Calculated properties

Formula	Symmetry	Method	Volume [Å³ per atom]
Rb2K2ZrPo4	Pnma	DFT (r2SCAN)	46.5
ordered Cs0.75Rb0.25Au	P-3m1	DFT (r2SCAN)	46.2